Crystal & Space group & Method & Result \\
\hline
ordered Al0.25Ga0.75P0.25Sb0.625As0.125 & Cm & PET-OMAD-S (machine-learned potential) & bulk modulus 57 GPa \\
CoNi6Ga & P4/mmm & LDA & density of states within about 0.2 eV of the Fermi level 1.242 states/eV per atom; spin polarisation near the Fermi level -60.98 %; largest spin moment on one atom 1.732 μB \\